Calculated properties

Task: estimate the HISS result for NbCrN(1 0 1) (P4/nmm) (11.1 Å thick film).
Answer: density of states within about 0.2 eV of the Fermi level 0.306 states/eV per atom

Task: estimate the HSE06 result for a Si dopant on an As site in TaNbCAs (P3̄m1) (substitution level 1/8).
Answer: density of states within about 0.4 eV of the Fermi level 0.260 states/eV per atom

Task: estimate the HSE06 result for Nb₄Cr₄CN₃ (Amm2).
Answer: density of states within about 0.4 eV of the Fermi level 0.269 states/eV per atom

Q: What does r2SCAN give for the (110) surface of RbTlS (C2/m) (8.4 Å film)?
A: The ionization potential is 3.65 eV.

Task: estimate the HSE06 result for a P dopant on an O site in η-carbide-type Ti₄Cu₂O (substitution level 1/4).
Answer: density of states within about 0.4 eV of the Fermi level 0.329 states/eV per atom, spin polarisation near the Fermi level -11.26 %, net spin moment of the cell 10.82 μB and largest spin moment on one atom 0.501 μB

Q: What does SevenNet-0 (machine-learned potential) give for Ge6TeSe5 (Cm)?
A: The bulk modulus is 28 GPa.

Task: estimate the rVV10 result for SnPt₂S₂Se₄ (C2/m).
Answer: shear modulus (Hill average) 26.21 GPa, Young's modulus (Hill average) 65.77 GPa and Poisson's ratio (Hill average) 0.255

Task: estimate the r2SCAN result for LaNiCuAl₂(1 0 0) (P4/nmm) (8.4 Å thick film).
Answer: work function 3.73 eV

Q: What does HSE06 give for a Br dopant on a S site in Pb₃ZnSTe₃ (Amm2) (substitution level 1/4)?
A: The theoretical widest gap near the Fermi level is 1.314 eV and the theoretical gap between filled and empty levels is 0.000 eV.

Task: estimate the HSE06 result for TiSn₃S₄Se₄ (C2).
Answer: theoretical widest gap near the Fermi level 0.857 eV and theoretical gap between filled and empty levels 0.857 eV

Task: estimate the r2SCAN result for the (10-10) surface of Fe2Co3Ge (P-3m1) (10.3 Å film).
Answer: mean distance to the nearest neighbour 2.406 Å, distance between the film's outermost nuclei 9.271 Å and shortest distance between two atoms 2.322 Å

Q: What does r2SCAN+rVV10 give for LaZrNi₂Ge₂(112̄0) (P3̄m1) (6.3 Å thick film)?
A: The density of states within about 0.2 eV of the Fermi level is 0.855 states/eV per atom.